Calculated properties

| Compound | Symmetry | System | Theory | Result |
|---|---|---|---|---|
| orthorhombic Ag$_{3}$Cu$_{3}$Sn$_{2}$ | Pmm2 | biaxially strained by +1% in the (001) plane | MACE-MPA-0 (machine-learned potential) | strain energy E$_{s}$ 0.901 meV atom⁻¹; average in-plane stress (σ$_{xx}$ + σ$_{yy}$)/2 (tensile > 0) 0.844 GPa |
| antiperovskite Ca$_{3}$SnO | Pm$\bar{3}$m | shear strain of +4.5% between the [001] and [110] directions | DFT (LDA) | strain energy E$_{s}$ 7.601 meV atom⁻¹; tangential stress 2.603 GPa |